DFT results

We ran GFN1-xTB (tight binding) on 2H-CSi [P6$_3$mc, hexagonal] (initialized in the wurtzite phase) and found that its E − E(P3m1) is 28.68 meV per atom.
We ran WC on 2H-GeSi and found that its E − E(P3m1) is 7.72 meV per atom.
We ran GGA-PBEsol on SSeZn$_2$ [R3m, rhombohedral] and found that its E − E(P3m1) is -1.08 meV per atom.
We ran LDA on CdS$_2$Zn [R3m, rhombohedral] and found that its E − E(P3m1) is -2.52 meV per atom.